Calculated properties

We ran SevenNet-l3i5 (machine-learned potential) on the PdMgF4(010) surface (space group Cmmm) (6.7 Å film) and found that its surface energy per unit area is 0.3 J/m². When PbTi2SnO6 (space group Amm2) is calculated with PBEsol, the formation energy from the elements is -2.4 eV atom⁻¹. When a 2D sheet of HfSnSe3 (space group P21/m) (1 layer) is calculated with r2SCAN+rVV10, the electron affinity χ is 4.8 eV. We ran r2SCAN on PdNb3S6 (space group R-3) and found that its theoretical VBM–CBM gap is 0.0 eV. We ran OFR2 on arsenic-site phosphorus in ZnCa2NAs (space group P4/mmm) (25% P) and found that its density of states within about 0.4 eV of the Fermi energy is 0.107 states/eV per atom. We ran HISS on the Be2MgTe3(010) surface (space group Cc) (12.6 Å film) and found that its electron affinity χ is 2.9 eV. When a neutral vacant zirconium site in AgZrHf (space group P4/nmm) (24-atom cell, from the pure elements) is calculated with WC (remark: doubtful: it includes the strain energy of another functional's geometry), the formation enthalpy is 2.9 eV. When the Al2Ir3Mo(110) surface (space group P4/mmm) (8.1 Å film) is calculated with r2SCAN, the surface energy per unit area is 2.7 J/m². We ran HSE06 on the neutral boron interstitial in Ni8PtCoMn2 (space group P2/m) (24-atom cell) and found that its density of states within about 0.4 eV of the Fermi energy is 0.283 states/eV per atom, its spin polarisation of the electronic states near the Fermi level is -27.51 %, its M_tot per cell is 31.23 μ_B and its maximum local spin moment is 3.783 μ_B. We ran HSE06 on AlCo3 (space group Fm-3m) (remark: doubtful: the cells may be in different spin or electronic states, so their differences needn't come from the stated change) and found that its density of states within about 0.2 eV of the Fermi energy is 0.472 states/eV per atom, its spin polarisation of the electronic states near the Fermi level is -51.65 % and its maximum local spin moment is 2.259 μ_B. When the Cd2OS(110) surface (space group Cmc21) (3.5 Å film) is calculated with MS-B86bl (remark: doubtful: it includes the strain energy of another functional's geometry), the surface energy per unit area is 0.2 J/m². We ran PBEsol+DMFT on MnCo4AgTe7Se (space group R3m) and found that its long-time d-shell moment in the paramagnet (maximum over sites) is 3.795 μ_B and its highest instantaneous on-site magnetic moment of the d electrons is 3.901 μ_B. We ran HSE06 on sulfur-site arsenic (site 3 of 4) in NbRbS3 (space group Cm) (1 in 18) and found that its theoretical gap between the highest occupied and lowest unoccupied levels is 1.136 eV, its M_tot per cell is 1 μ_B and its maximum local spin moment is 0.436 μ_B. We ran MACE-MPA-0 (machine-learned potential) on Cl substituting for Se (site 2 of 4) in Hf2ZrSnSe8 (space group P2/m) (1 in 16) (remark: doubtful: it includes the strain energy of another functional's geometry) and found that its substitution energy is -1.3 eV. When a 2D sheet of Fe3GeTe2 (FGT) (space group P63/mmc) (1 layer) is calculated with rVV10, the density of states within about 0.2 eV of the Fermi energy is 0.687 states/eV per atom, the spin polarisation of the electronic states near the Fermi level is 5.26 % and the maximum local spin moment is 2.491 μ_B. We ran N12 on YCuBi2 (space group P4/nmm) (remark: doubtful: it includes the strain energy of another functional's geometry) and found that its formation energy from the elements is -0.5 eV atom⁻¹.